DFT results

A surface Hf atom (bonded to 6 O, and to C of the adsorbate; 0.9 Å below the adsorbate-free surface's top heavy atom) beside intact adsorbed ZnEt2 on clean monoclinic HfO2(-111) surface (adsorbed at a surface density of 0.76 × 10¹⁴ per cm²) was studied in r2SCAN ΔSCF on r2SCAN+rVV10 geometries (remark: its lab check passed, but had no case like this; less sure for a transition metal in a compound), where its XPS chemical shift of Hf 4f7/2 from the substrate component equals 0.02 eV, its initial-state component of the Hf 4f7/2 binding energy shift with respect to the substrate line equals 0.00 eV and its final-state term of ΔEB(Hf 4f7/2) relative to the substrate peak equals 0.02 eV.
Within PBEsol ΔSCF on r2SCAN+rVV10 geometries, a Hf atom (in ClHf; bonded to Cl, and to 3 O of the surface) of the adsorbed product of the step O-H* + (O)2HfCl2* → (O)3HfCl* + HCl (earlier: HfCl4 binds at O-H and loses Cl as HCl, then the grafted group loses Cl as HCl to another O-H) on am-SiO2 with a surface OH concentration of 4.1 per nm² (adsorbed at a surface density of 0.69 × 10¹⁴ per cm²) (remark: not checked against measurements; one small patch, and a learned potential made the glass; the surface is metastable, as it has a lower form; the product may have lower forms; less sure for a transition metal in a compound) is found to have an EB(Hf 4f7/2) − EB(Hf 4f7/2 of Hf bonded to 4 Cl in gas-phase HfCl4) of -1.03 eV.